Computed values

We ran r2SCAN+rVV10 on SiH2(NEt2)2 adsorbed on a free sheet of graphene (intact molecule, surface coverage 0.77 nm^-2) and found that its Bader charge on the adsorbate (net, positive for electron loss) is 0.00 e and its work function shift upon adsorption is -0.06 eV. We ran r2SCAN+rVV10 on SiH2(NMe2)2 adsorbed on α-cristobalite SiO2(101) with 2.4 OSiMe3 and 2.4 OH per nm² (intact molecule, surface coverage 0.61 nm^-2) (remark: distant slab atoms move, so it may depend on the cell's size; one of several forms of this termination) and found that its Bader charge on the adsorbate (net, positive for electron loss) is 0.07 e and its adsorption-induced change in vacuum level, ΔE<sub>vac</sub> is -0.07 eV.